{"formula": "Ge2TeS2", "sg": "Cc", "case": "neutral V_Te center, 30-atom cell", "xc": "PBEsol+D3(BJ)", "calculated largest energy gap near the Fermi level [eV]": 1.214, "calculated occupied-unoccupied gap [eV]": 1.214}